{"compound": "Co₅Ni", "space_group": "P6̄2m, hexagonal", "method": "DFT (r2SCAN)", "single-crystal elastic constant C11 [GPa]": 343, "single-crystal elastic constant C12 [GPa]": 218, "single-crystal elastic constant C13 [GPa]": 128, "single-crystal elastic constant C33 [GPa]": 428, "single-crystal elastic constant C44 [GPa]": 93.8}
{"compound": "Sr₅Bi₃", "space_group": "P6₃/mcm, hexagonal", "method": "r2SCAN+rVV10", "single-crystal elastic constant C11 [GPa]": 77.6, "single-crystal elastic constant C12 [GPa]": 19.3, "single-crystal elastic constant C13 [GPa]": 14.2, "single-crystal elastic constant C33 [GPa]": 42.3, "single-crystal elastic constant C44 [GPa]": 17.4}
{"compound": "CaLaNi2Si4", "space_group": "Amm2", "method": "DFT (r2SCAN)", "single-crystal elastic constant C11 [GPa]": 211, "single-crystal elastic constant C12 [GPa]": 47.3, "single-crystal elastic constant C13 [GPa]": 84.5, "single-crystal elastic constant C22 [GPa]": 168, "single-crystal elastic constant C23 [GPa]": 73.5, "single-crystal elastic constant C33 [GPa]": 183}
{"compound": "Zn₂Mn₉O₁₃", "space_group": "P1̄, triclinic", "method": "r2SCAN+U", "single-crystal elastic constant C44 [GPa]": 65.0, "single-crystal elastic constant C55 [GPa]": 16.1, "single-crystal elastic constant C66 [GPa]": 53.8, "single-crystal elastic constant C14 [GPa]": -2.7, "single-crystal elastic constant C15 [GPa]": 2.4, "single-crystal elastic constant C16 [GPa]": -46.6}
{"compound": "InAlP₂", "space_group": "I4̄2d, tetragonal", "method": "DFT (r2SCAN)", "single-crystal elastic constant C11 [GPa]": 117, "single-crystal elastic constant C12 [GPa]": 60.1, "single-crystal elastic constant C13 [GPa]": 60.6, "single-crystal elastic constant C33 [GPa]": 117, "single-crystal elastic constant C44 [GPa]": 55.8, "single-crystal elastic constant C66 [GPa]": 55.5}
{"compound": "Mn₄AlGe", "space_group": "Pmc2₁, orthorhombic", "method": "DFT (r2SCAN)", "single-crystal elastic constant C11 [GPa]": 136, "single-crystal elastic constant C12 [GPa]": 47.5, "single-crystal elastic constant C13 [GPa]": 55.7, "single-crystal elastic constant C22 [GPa]": 171, "single-crystal elastic constant C23 [GPa]": 21.6, "single-crystal elastic constant C33 [GPa]": 172}
{"compound": "Sc₂MgGaC", "space_group": "P4/mmm, tetragonal", "method": "DFT (r2SCAN)", "single-crystal elastic constant C11 [GPa]": 215, "single-crystal elastic constant C12 [GPa]": 44.4, "single-crystal elastic constant C13 [GPa]": 47.0, "single-crystal elastic constant C33 [GPa]": 160, "single-crystal elastic constant C44 [GPa]": 67.0, "single-crystal elastic constant C66 [GPa]": 68.9}
{"compound": "ZnMnSeS", "space_group": "R3m, rhombohedral", "method": "DFT (r2SCAN)", "single-crystal elastic constant C11 [GPa]": 101, "single-crystal elastic constant C12 [GPa]": 47.1, "single-crystal elastic constant C13 [GPa]": 41.3, "single-crystal elastic constant C33 [GPa]": 106, "single-crystal elastic constant C44 [GPa]": 19.3, "single-crystal elastic constant C14 [GPa]": -8.1}